Computed values

Ba2ZrTe4 (barium zirconium telluride) [I4/mmm], biaxial ε∥ = -2.4%, (001) plane / PBE (remark: doubtful) / density of states within about 0.2 eV of the Fermi level 0.084 states/eV per atom
Ni3Bi2PtO8 (nickel bismuth platinum oxide) [P-1] / r²SCAN / net magnetic moment 0.14 μB per atom
ZrSe2, sheet, +1.5% uniaxial strain in its plane, at right angles to a shortest lattice vector / HSE06@PBE / ionization potential 5.94 eV
ZrSi3C2Ge2 [P3m1] / rev-vdW-DF2 / formation energy 0.07 eV per atom
Ge4Si5C5 [Cm], [100] axis strained uniaxially by -3.6% / r²SCAN / lattice constant a 14.82 Å / lattice constant b 3.337 Å / lattice constant c 8.102 Å / density 4.330 g/cm³ / mean distance to the nearest neighbour 1.910 Å / shortest distance from Si to its first shell of neighbours 1.914 Å
LaSi2 (lanthanum silicide) [P4132] / PBEsol / volume 21.5 Å³ per atom
Ba3LaSi8 [Cmmm], on the lattice of Ba3SrSi8 / PBEsol / density of states within about 0.4 eV of the Fermi level 0.522 states/eV per atom
MoSiC2 [Ima2] / PBE / volume 11.8 Å³ per atom
Cs2AlGaS4 (cesium aluminum gallium sulfide) [C2], biaxial ε∥ = +2.4%, (001) plane / rev-vdW-DF2 / volume 32.1 Å³ per atom
Ru-Co-Al compound RuCoAl2 [Fm-3m], [111] axis strained uniaxially by -0.8% / PBEsol / volume 12.2 Å³ per atom
CdNi2Si (cadmium nickel silicide) [P63/mmc] / revPBE / density of states within about 0.2 eV of the Fermi level 0.487 states/eV per atom
Pd3Cd3Sb2 [Pm], +2% biaxial strain in the (010) plane / PBEsol / volume 19.5 Å³ per atom
Co3NiSi4 (cobalt nickel silicide) [R3] / r²SCAN / volume 10.6 Å³ per atom
WV3O8 [Cmmm] / PBE / net magnetic moment 0.41 μB per atom
Pt2Ru2GeSi3 [Pm], +1.5% biaxial strain in the (001) plane / r²SCAN (remark: doubtful) / density of states within about 0.2 eV of the Fermi level 0.094 states/eV per atom
GeSnO4 [P-4m2] / GW (G0W0 from PBE) / computed smallest direct gap 1.730 eV
BiSbSeTe2, ultrathin sheet / r²SCAN / computed band gap 0.78 eV
Li3Mn8O16 (lithium manganese oxide) [P-4m2] / PBE+U / largest spin moment on one atom 3.730 μB
Na2Bi2S3Te [Cm] / PBE / shortest distance from S to its first shell of neighbours 2.807 Å / longest distance from S to its first shell of neighbours 3.267 Å
BiRuO3 [R3c] / PBE / lattice constant a 5.794 Å / lattice constant c 12.73 Å / density 9.639 g/cm³ / mean distance to the nearest neighbour 2.128 Å / shortest distance from Ru to its first shell of neighbours 2.065 Å / longest distance from Ru to its first shell of neighbours 2.078 Å
CdFeO2 [P4/mmm] / LDA / bulk modulus 161 GPa
Ca-Ti-Sn compound CaTi2Sn2 [P4/nmm] / PBEsol / formation energy -0.10 eV per atom
Sn3C2Ge [I-4m2] / PBE / density of states within about 0.2 eV of the Fermi level 0.314 states/eV per atom
Ga5AlP6 [Pm] / PBEsol / lattice constant a 6.663 Å / lattice constant b 3.850 Å / lattice constant c 9.425 Å / density 3.856 g/cm³ / mean distance to the nearest neighbour 2.355 Å / β of the conventional cell 90.02 °